Computed values

compound	space group	system	method	remark	E_surf [J m-2]
Ni2AgCuIn8	P422	(110) surface, 9.3 Å film	PBEsol	-	0.74
In₄Pd₅Zr (101)	P4/mmm, #123	13.0 Å film	HSE06	doubtful: it includes the strain energy of another functional's geometry	1.38
Sc₃GeTe₂ (001)	Fddd, #70	12.0 Å film	r²SCAN+SOC	doubtful: it includes the strain energy of another functional's geometry	1.40
Al₂In₃NP₄ (010)	Cm, #8	7.8 Å film	HSE06	-	0.77
CuFe₄Hf₅ (101)	P4/mmm, #123	9.1 Å film	SG4	doubtful: it includes the strain energy of another functional's geometry	2.86
Fe3Co	P4/nmm	(100) surface, 8.4 Å film	r2SCAN	-	2.78
NiIrY₂ (010)	P2₁/m, #11	4.1 Å film	r²SCAN+rVV10	-	1.64
GaFe₆ (0001)	R3̄m, #166	5.7 Å film	HISS	doubtful: it includes the strain energy of another functional's geometry	2.37
Sn₄Au₂Pd (010)	C2/m, #12	10.4 Å film	PET-OMat-S (machine-learned potential)	-	0.66
Al₃Cu₂Sr₄ (110)	C2/m, #12	15.5 Å film	HSEsol	doubtful: it includes the strain energy of another functional's geometry	0.73
CuPt₂ (010)	Cmcm, #63	11.5 Å film	TM	doubtful: it includes the strain energy of another functional's geometry	2.65
Mo2VO6	P42/mnm	(001) surface, 12.5 Å film	PBEsol	-	1.54
MgIr2Sn2	P-3m1	(0001) surface, 10.8 Å film	PET-OMat-S (machine-learned potential)	-	0.77
Nb₄TaCN₄ (110)	I4mm, #107	6.6 Å film	HSE06	doubtful: it includes the strain energy of another functional's geometry	1.58
Y6NiBr10	P-1	(001) surface, 8.3 Å film	PBEsol+U	doubtful: it includes the strain energy of another functional's geometry	0.10
Pd₃Fe (112̄0)	R3̄m, #166	4.1 Å film	PBEsol	-	2.03
RhCr (110)	P4/mmm, #123	11.1 Å film	MACE-MPA-0 (machine-learned potential)	-	2.29
CuGaGe	F-43m	(110) surface, 10.2 Å film	r²SCAN+SOC	doubtful: it includes the strain energy of another functional's geometry	0.89
Cu₄Ag₂Ni (100)	I4mm, #107	6.9 Å film	MACE-MPA-0 (machine-learned potential)	doubtful: the cells may differ in a second way, such as a distortion that only some of them made, so their differences needn't come from the stated change	1.28
Sc4RuCu2Ga	R-3m	(10-10) surface, 5.3 Å film	HSE06	doubtful: it includes the strain energy of another functional's geometry	1.66
RbSbS₂ (010)	P1̄, #2	9.2 Å film	vdW-DF-cx	doubtful: it includes the strain energy of another functional's geometry	0.40
platinum digermanide (110)	Pnnm, #58	4.2 Å film	PET-OMat-S (machine-learned potential)	-	0.79
PdNi2	P-3m1	(10-10) surface, 9.0 Å film	LDA	doubtful: it includes the strain energy of another functional's geometry	2.48
Pt₃Ti (100)	I4/mmm, #139	9.7 Å film	HSE06	doubtful: it includes the strain energy of another functional's geometry	2.48